compound	symmetry	case	method	remark	result	expt.
gallium antimonate	P21/c, No. 14	-	GAM	-	mean electronic relative permittivity 4.215; long-wavelength refractive index (mean over directions) 2.053	-
MgZnO2	P4/nmm	at 1.5 GPa	PBEsol+U	-	theoretical band gap 2.40 eV	Mg0.5Zn0.5O (alloy): band gap = 4.5 eV (film)
tin(IV) selenide	R-3m, No. 166	at p = 1.5 GPa	r2SCAN+rVV10	-	lattice constant a 3.800 Å; lattice constant c 18.34 Å; density 6.010 g/cm³; mean distance to the nearest neighbour 2.699 Å; shortest distance from Se to its first shell of neighbours 2.699 Å; longest distance from Se to its first shell of neighbours 2.699 Å	SnSe2 (trigonal, P-3m1) at ambient pressure: density = 6.01 g/cm³
HgPbS2	Pmc21, No. 26	-	r2SCAN+rVV10	-	mean electron effective mass 0.44 m_e	-
InCdAgSe3	Cm, No. 8	-	HISS+SOC	-	theoretical band gap 1.08 eV	-
KH2N	P21/m, No. 11	-	DFT (r2SCAN)	-	static dielectric constant 11.4	-
CsRb3Br3I	Amm2	-	r2SCAN+D3(BJ)-ATM	doubtful: it includes the strain energy of another functional's geometry	formation energy -2.08 eV/atom	-
magnesium dioxide	Pa-3, No. 205	ε = +3% along [001], all other strain components zero	hybrid DFT (HSE06)	-	lowest optical phonon at the zone centre (negative if imaginary) 222.0 cm⁻¹	-
PtSrBaSi	R3m, No. 160	-	MACE-MPA-0 (machine-learned potential)	without LO-TO splitting	highest zone-center phonon frequency 231 cm-1	-
ordered K1.5Na0.5O	P-4m2, No. 115	-	DFT-PBEsol	-	static dielectric constant 14.2	-
AlGa2Zr	P4/mmm, No. 123	-	DFT (r2SCAN)	-	resistivity from phonons at 300 K (in the basal plane) 13.78 μΩ cm; resistivity from phonons at 300 K (along c) 15.62 μΩ cm; electron-phonon coupling constant λ 0.627; electrons' mean free path at 300 K 6.747 nm	-
SrBaH3Br	C2/m, No. 12	-	r2SCAN+D3(BJ)	-	static dielectric constant 10.7	-